First-principles data

Ti6Cd2Cu [Fmmm]
functional: optPBE-vdW
remark: doubtful: the cell and its end members may not have kept one structure
ΔH_mix relative to Ti2Cd (I4/mmm) and Ti2Cu (I4/mmm): 35.12 meV/atom